Crystal & Symmetry & Case & Theory & Remark & Result \\
\hline
second transition state in the aqueous cleavage of the Si-C bond of SiF3-CH3 (a cluster model of a low-k organosilicate) by OH⁻ & - & 2 further explicit waters, etchant at 1 mol/L, associative path; at this point: Si-O forms, Si-C breaks and H transfer & B3LYP-D4/C-PCM & - & length of the Si–C bond to the leaving group 2.180 Å; imag. freq. (abs. value) 1456 1/cm; internuclear distance of the nascent Si–O bond 1.899 Å; angle between the forming bond and the leaving-group bond 78 deg \\
free-standing (001) slab of polar orthorhombic (Pca21) HfO₂ with 6 cation layers & - & bulk polarization along c, both surfaces with 2 NH₃ adsorbed apiece per 26 Å² cell, surface polarity assigned as cleaved & r2SCAN+rVV10 & not checked against measurements; the film left that phase as it relaxed, and what it became depends on the search & relative change in interlayer spacing from the bulk value for cation layers 1 and 2 (layer 1 at the positive face of the polarisation) -10.1 %; relative change in interlayer spacing from the bulk value for cation layers 2 and 3 (layer 1 at the positive face of the polarisation) 12.1 %; relative change in interlayer spacing from the bulk value for cation layers 3 and 4 (layer 1 at the positive face of the polarisation) -9.2 %; relative change in interlayer spacing from the bulk value for cation layers 4 and 5 (layer 1 at the positive face of the polarisation) 12.1 %; relative change in interlayer spacing from the bulk value for cation layers 5 and 6 (layer 1 at the positive face of the polarisation) -10.1 % \\
aniline adsorbed on hydroxylated β-Ga2O3(010), with 5.8 terminal OH and 5.8 bridging OH per nm² & - & coverage 0.73 per nm², intact & RPBE-D3//r2SCAN+rVV10 & not checked against measurements & adsorbate binding energy Eb (more negative = stronger binding) -1.04 eV \\
molybdenum mononitride & Pnma, no. 62 & N-site Al (Al_N) & DFT (r2SCAN) & not checked against measurements; the perfect host can distort, which makes this less sure & heat of solution of aluminum (references: bulk Al, N₂) 6.45 eV \\
individual Cu atom on the (0001) surface of Ti & - & non-reacted adsorption configuration & r2SCAN+rVV10 & this method missed its lab check; the slab's magnetism may be an artefact & single-atom adsorption strength relative to the gas-phase atom (higher = more strongly bound) 3.61 eV \\
gas-phase reaction Rh(acac)(chd) + H2 → RhH(chd) + Hacac & - & acac: acetylacetonato, chd: 1,3-cyclohexadiene & transition-state theory on ωB97M(2)//PBE0-D3(BJ) & not checked against measurements; the saddle lies below the separated products; oxidative addition wasn't searched & log10 of the rate per molecule in s⁻¹ at a co-reactant partial pressure of 100 Pa and 200 °C -9.7; log10 of the rate per molecule in s⁻¹ at a co-reactant partial pressure of 100 Pa and 300 °C -6.1; log10 of the rate per molecule in s⁻¹ at a co-reactant partial pressure of 100 Pa and 400 °C -4.3 \\
carbon & Fd3̄m, no. 227 & C-As pair (Cᵢ–As_C), charge -1, atom: C with 3 C at 1.33 to 1.38 Å, part of the defect & PBEsol ΔSCF on r2SCAN geometries & such values missed their lab check & ΔEB(C 1s) relative to the perfect crystal -6.05 eV \\
gas-phase dissociative electron attachment e⁻ + Et2S2 → CH3CHSSCH2CH3 + H⁻ & - & parent molecule: diethyl disulfide & CCSD(T)//ωB97X-D3(BJ) & not checked against measurements & 0 K thermochemical limit for the reaction 3.27 eV \\
the gas-phase dissociative electron attachment e⁻ + RuCl2Br → RuCl2⁻ + Br & - & - & PBE0-D3(BJ)//ωB97X-D3(BJ) & not checked against measurements & 0 K thermochemical limit for the reaction -0.48 eV \\
iridium & Fm3̄m, no. 225 & freestanding (111) thin film (t = 0.67 nm), 3 atomic planes, ordered array of 7.8 F adatoms per nm² on the upper surface & DFT (r2SCAN) & - & separation of atomic planes 1 and 2 from the top after relaxation 2.147 Å; separation of atomic planes 2 and 3 from the top after relaxation 2.173 Å \\
clean Pt(111) & - & reaction HfCp2Cl2 → Hf(C5H5)2Cl* + Cl* (HfCp2Cl2 = dichlorobis(cyclopentadienyl)hafnium), 1.07 nm² of surface per supercell & r2SCAN+rVV10 & this method missed its lab check on barriers; its electronic state is in doubt; the saddle covers only part of the step; the saddle may be that of another motion & transition-state level, with the zero of energy at the separated reactants -1.40 eV \\
clean Rh(111) & - & N atom (bonded to 2 C and Hf, and to Rh of the surface; one of 3 alike) of intact adsorbed HfCp(NMe2)3, at a coverage of 1.01/nm² & r2SCAN ΔSCF on r2SCAN+rVV10 geometries & its lab check passed, but had no case like this & N 1s core-level binding energy relative to EF (calibrated against one experimental peak) 398.81 eV \\
clean Si(001)-2×1 with rebonded SB steps & - & reaction H2O(g) → OH* + H* (dissociative adsorption) at the two atoms of the upper terrace's last dimer (bare Si and bare Si), 4.73 nm² cell & r2SCAN+rVV10 & this method missed its lab check on barriers; the steps were kept buckled, though a level form with spins is lower in some methods & surface reaction barrier from the adsorbed reactant, E_act 0.49 eV; ΔE‡ measured from the infinitely separated reactants -0.46 eV; reverse activation barrier Ea(rev) 2.14 eV \\
amorphous Al₂O₃ with 7.2 OH/nm² & - & reaction [C2H3O2]* + Ru(EtCp)2 → EtCp* + [C2H3O2]Ru(EtCp)* (Ru(EtCp)2 = bis(ethylcyclopentadienyl)ruthenium) at a full inhibitor layer of acetic acid (bound by AcOH + OH* → C2H3O2* + H2O; 5.4 per nm²), less one molecule per cell,, 1.11 nm² of surface per supercell & HSE06-D3(BJ)//r2SCAN+rVV10 & not checked against measurements; from a constrained structure, not a true saddle; one patch of a glass that a learned potential made; the reference layer relaxed to a lower form; the slab has a lower form & transition-state level, with the zero of energy at the separated reactants 3.60 eV; ETS − EIS, with the adsorbed state as initial state (IS) 4.54 eV \\
gas-phase dissociative ionization e⁻ + IrCp → Ir + Cp⁺ + 2 e⁻ & - & - & PBE0-D3(BJ)//ωB97X-D3(BJ) & not checked against measurements; includes a large, rough spin-orbit shift & 0 K thermochemical limit for the reaction 11.15 eV \\
wurtzite-structure Ga₀.₇₅Sc₀.₂₅N with 25% of its cation sites occupied by Al & - & zero external stress, random alloy modelled by one Ga₂₄Sc₁₂Al₁₂N₄₈ SQS, no domain walls & DFT (PBEsol) & not checked against measurements & elastic stiffness constant C11 295 GPa; elastic stiffness constant C12 139 GPa; elastic stiffness constant C13 119 GPa; elastic stiffness constant C33 248 GPa; elastic stiffness constant C44 81 GPa \\